Computed values

When intermetallic Ca3Zn9In2 (No. 71) is calculated with r2SCAN (remark: metallic, and in good metals electrons carry most of the heat), the B/G ratio is 1.94, the v_l is 4.17 km/s, the transverse elastic wave velocity v_t is 2.31 km/s, the average sound speed v_avg is 2.57 km/s, the Θ_D is 284 K and the κ_ph,min is 0.68 W/m·K.